GaP, thin (101̄0)-oriented layer, about 10 Å thick / DFT (PBE) / conduction band minimum below the vacuum level 3.83 eV
LaYO₃ [P3m1], (112̄0)-oriented surface, 5.7 Å film / DFT (PBEsol) / conduction band minimum below the vacuum level 1.36 eV
SnGeO4 [Cmmm], (010) surface, 6.6 Å film / DFT (PBE) / conduction band minimum below the vacuum level 6.45 eV
Bi₂OS₂ [P4/nmm], atomically thin sheet, 1 layer / HSEsol / conduction band minimum below the vacuum level 4.15 eV